DFT-PBEsol gives Ca38Mn7Bi15N15 in P4/mmm a density of 5.42 g/cm³, an energy above competing phases of 56 meV/atom and a states at Fermi level of 0.02 per eV per atom.
DFT-r2SCAN predicts that orthorhombic AlPO4 in Imma, orthorhombic has a density of 3.75 g/cm³, an energy above competing phases of 225 meV/atom and a cohesive energy of 5.69 eV/atom. Experiment gives AlPO4 (berlinite, P3121) a density of 2.64 g/cm³ (natural crystal).
DFT-r2SCAN predicts that tetragonal Ni2Pd4Te in P4/mmm, tetragonal has a density of 9.99 g/cm³, a cohesive energy of 4.06 eV/atom and a states at Fermi level of 0.48 per eV per atom.
DFT-r2SCAN gives orthorhombic V8Cr4CoNi3 in Cmmm, orthorhombic a net magnetic moment of 0.00 μB/atom.
DFT-r2SCAN gives Mn4Co8Ge3P in I4/mmm a density of 8.62 g/cm³, an energy above competing phases of 22 meV/atom, a cohesive energy of 4.41 eV/atom and a states at Fermi level of 0.25 per eV per atom.
r²SCAN+rVV10 predicts that monoclinic HfTa2O7 in P21/c, monoclinic has a calculated least direct gap of 3.95 eV.
DFT-r2SCAN gives trigonal FeAlGe2 in P-3m1, trigonal a volume of 17.6 Å³/atom.
DFT-r2SCAN predicts that triclinic LaMg2GaO5 in P-1, triclinic has a density of 5.24 g/cm³, an energy above competing phases of 59 meV/atom and a cohesive energy of 5.62 eV/atom.